Task: estimate the PBE0-D3(BJ) on r2SCAN+rVV10 geometries result for the reaction Si-CH3 + CH3OH → Si-OCH3 + CH4 of one molecule with one Si-CH3 bond in hydrogenated amorphous silicon carbon nitride (SiCN:H) with 39 at.% H (model composition Si36N22C28H54) (at one 1.87 Å bond picked as typical, with the attacked Si bonded to 1 N and 3 C, and the leaving C to 3 H and 1 Si at angles of 111°, 111° and 112° to the bond) (remark: not checked against measurements; the glass is a bond-switching model).
Answer: ΔE(free molecule + empty glass → pre-reaction complex) -0.58 eV

Q: What does PBE0-D3(BJ) on r2SCAN+rVV10 geometries give for the reaction Si-O + H2O → Si-OH + H-O of one molecule with one Si-O bond in organosilicate glass (SiCOH) with CH2 as a quarter of its bridges (modelled as Si32C16O48H32) (at one 1.63 Å bond picked as typical, with the attacked Si bonded to 4 O, and the leaving O to 2 Si at an angle of 144° to the bond) (remark: not checked against measurements; the glass is a bond-switching model)?
A: The ΔE(free molecule + empty glass → pre-reaction complex) is -0.40 eV.